Calculated properties

DFT-PBE run on tetragonal CuMg₂GaS₄ (I4̄2m) finished: calculated bandgap = 1.47 eV